First-principles data

W(CO)₃(ads) on Si-terminated WSi₂(112), tetragonal phase
functional: rev-vdW-DF2
shortest bond from adsorbate W to surface Si: 2.67 Å
shortest bond from adsorbate W to surface W: 3.32 Å
longest W-C bond length within the adsorbate: 2.01 Å
C-O bond length within the adsorbate: 1.16 Å